First-principles data

formula, symmetry, system, method, total magnetic moment difference (cell with one vacancy minus perfect cell) [μ_B]
Na1 Nb1 O2, P-6m2, neutral Na monovacancy, r²SCAN, 0.00